Calculated properties

Compound, Space group, System, Method, Remark, Result
Zr5C4, R-3m, -, PET-OMAD-S (machine-learned potential), -, formation energy -0.85 eV/atom
Cs2BaCdAs2, P-4m2, -, PBEsol+D3, -, volume 35.7 Å³/atom
Ba2LaTaO6, R-3, "Ac_Ba, 1 out of 8", HSE06, doubtful: it includes the strain energy of another functional's geometry, substitution energy 0.97 eV
PdIn, P6/mmm, "Tl_In (site 2 of 2), 1 out of 18", PBEsol, -, density of states within about 0.4 eV of the Fermi level 0.393 states/eV per atom
BaAuIn3 (100), I4mm, slab thickness = 9.5 Å, r2SCAN, -, surface energy 0.69 J/m2
Si7C, Pm, "Mg_Si (site 2 of 7), 1 out of 28", OFR2, doubtful: it includes the strain energy of another functional's geometry, substitution energy 1.18 eV
Co3N, P6322, -, r2SCAN, -, density of states within about 0.4 eV of the Fermi level 0.998 states/eV per atom; spin polarisation near the Fermi level -66.61 %; largest spin moment on one atom 1.312 μB
Ga4Al3As6Sb, Cm, "neutral As_Al (site 1 of 3), 56-atom supercell, referenced to the pure elements", LDA, doubtful: it includes the strain energy of another functional's geometry, formation energy 1.97 eV
TiAg4 (100), I4/m, slab thickness = 6.4 Å, PBEsol, -, density of states within about 0.2 eV of the Fermi level 0.984 states/eV per atom
Ca3Cu4, R-3, -, MS-PBEl, -, density of states within about 0.4 eV of the Fermi level 0.447 states/eV per atom
Fr9BiSb2, Immm, -, r2SCAN, -, formation energy -0.43 eV/atom
Ba4SrIn6, P-6m2, "neutral V_In (10-fold site), 33-atom simulation cell", rMS-RPBEl, -, density of states within about 0.4 eV of the Fermi level 0.678 states/eV per atom